Na2ZrGe2O7 in #2 by r2SCAN → volume 13.4 Å³/atom